Calculated properties

## Al₃AgSc₄ in Pmmm
r²SCAN results
plasma frequency: 3.30 eV
rms Fermi velocity: 3.43 ×10⁵ m/s
resistivity times mean free path: 17.9 ×10⁻¹⁶ Ω m²
lowest plasma frequency: 2.82 eV
highest plasma frequency: 3.79 eV
resistivity times mean free path along best axis: 15.1 ×10⁻¹⁶ Ω m²